Calculated properties

formula & space group & system & functional & remark & result \\
\hline
Sm3CuSiS7 & P63 & - & r²SCAN & - & powder d 1.60 pm/V; largest d with pump and harmonic polarised alike 3.28 pm/V; Miller ratio 0.008 pm/V \\
orthorhombic Ti2ZrN4 & No. 63 & - & r2SCAN + spin-orbit coupling & The undoped crystal's own electrons and holes change the coefficient by 10 μV/K or more up to 10²¹ per cm³ at 300 K, up to 10²¹ at 600 K and up to 10²¹ at 900 K, and the second set's often at heavier doping and lower temperature too. Those values hang on the overlap, and on giving electrons and holes the same relaxation time. r2SCAN can close a real gap. HSE06 gives these bands no gap & undoped carriers of each sign (300 K) 4.2e+20 per cm³; undoped carriers of each sign (600 K) 4.5e+20 per cm³; undoped carriers of each sign (900 K) 5.1e+20 per cm³ \\
BaSnTe2 & P21/c & - & r2SCAN+rVV10 & - & isochoric specific heat at 298 K 0.192 J/(g K) \\
orthorhombic ZnErCsTe3 & No. 63 & evaluated at temperature T = 300 K & r2SCAN+rVV10 & - & cubic forces at classical thermal displacements percent of harmonic 22; four phonon percent of heat carrying phonons scattering 11; tunnelling percent of conductivity 6 \\
rhombohedral LuCsS2 & No. 166 & electrons & HSE06 + spin-orbit coupling & - & Seebeck coefficient at 600 K (doping 1e+18 per cm³) -592 μV/K; Seebeck coefficient at 600 K (doping 1e+19 per cm³) -395 μV/K; Seebeck coefficient at 600 K (doping 1e+20 per cm³) -205 μV/K; Seebeck coefficient at 600 K (doping 1e+21 per cm³) -65 μV/K \\
orthorhombic Al2MgS4 & No. 62 & - & r²SCAN & - & electronic permittivity 4.97; ionic permittivity 4.89; refractive index 2.23; birefringence 0.107; reflectance below the gap 0.145; electronic polarisability 18.3 Å³ per formula unit \\
jarosite-type RbFe3Se2O14H6 & - & - & r2SCAN+U & - & mean phonon frequency (Rb) 103 cm-1; mean phonon frequency (Fe) 245 cm-1; mean phonon frequency (H) 1656 cm-1; mean phonon frequency (Se) 336 cm-1; mean phonon frequency (O) 436 cm-1 \\
semi-Heusler CuMnSb & - & - & GGA-PBEsol & - & plasma energy (carriers by spin, each) 1.5 eV; states at Fermi level (carriers by spin, each) 0.17 per eV per atom; electron phonon coupling lambda (carriers by spin, each) 0.25; transport electron phonon coupling (carriers by spin, each) 0.30 \\